First-principles data

When KGeO6I (P312) (+2.4% uniaxial strain along [1-100]) is calculated with r2SCAN, the static relative permittivity is 7.0.
When ordered Rb2Se0.5Te0.5 (R-3m) (-2.4% biaxial strain in the (11-20) plane) is calculated with PBEsol, the static relative permittivity is 6.0.
We ran PBEsol on SrZnOTe (P63mc) (+0.75% biaxial strain in the (10-10) plane) and found that its static relative permittivity is 11.9.
We ran PBEsol on LuCoH6 (R-3m) (+1.5% biaxial strain in the (0001) plane) and found that its static relative permittivity is 58.4.
We ran PBEsol on NaMg2InSe4 (I-42m) and found that its static relative permittivity is 7.8.
When aluminum vanadium oxide (AlVO4) (Cmcm) is calculated with PBEsol, the static relative permittivity is 9.3.
We ran r2SCAN on lanthanum gold oxide (LaAuO3) (Ama2) and found that its static relative permittivity is 13.6.
When HgBe5S3Se3 (P3m1) is calculated with PBEsol, the static relative permittivity is 9.9.
When ordered Zn0.5Cd0.5S0.5Se0.5 (Cm) (+1% biaxial strain in the (001) plane) is calculated with PBEsol (remark: doubtful), the static relative permittivity is 10.1.
We ran r2SCAN on NaTlSeTe (I212121) (on the lattice of NaInSeTe) (remark: doubtful) and found that its static relative permittivity is 12.5.
We ran PBEsol on InAl2NP2 (Imm2) (remark: doubtful) and found that its static relative permittivity is 12.6.
We ran PBEsol on Li2Mg2TlGaO6 (C2) and found that its static relative permittivity is 20.9.
When indium tin telluride (In2SnTe5) (P1) is calculated with PBEsol (remark: doubtful), the static relative permittivity is 26.8.
We ran PBEsol on RbKGaF5 (Pmmm) and found that its static relative permittivity is 7.0.
We ran PBEsol on Mg2Cd4Se3STe2 (P1) (remark: doubtful) and found that its static relative permittivity is 9.8.
When barium molybdenum oxide (Ba3MoO6) (C2/m) (+2% biaxial strain in the (010) plane) is calculated with PBEsol (remark: doubtful: two programs disagree under PBEsol), the static relative permittivity is 43.0.